DFT results

The 119Sn Mössbauer spectrum of Ag7Zn2GaSn2 (space group Cmmm) was studied in r2SCAN, where its Sn Mössbauer isomer shift with respect to CaSnO₃ or SnO₂ equals 2.19 mm/s, its Sn quadrupole splitting equals -0.58 mm/s, its principal component of the electric field gradient at the tin site equals 6.68 ×10²¹ V/m² and its tin electric field gradient (EFG) asymmetry parameter equals 0.58. Within r2SCAN, recoil-free γ-ray resonance absorption by tin-119 in tetragonal Rh₂CuSn (space group P4/mmm, #123) is found to have a Sn Mössbauer isomer shift with respect to CaSnO₃ or SnO₂ of 1.34 mm/s, a Sn quadrupole splitting of -0.44 mm/s, a principal component of the electric field gradient at the tin site of 5.34 ×10²¹ V/m² and a tin electric field gradient (EFG) asymmetry parameter of 0.00.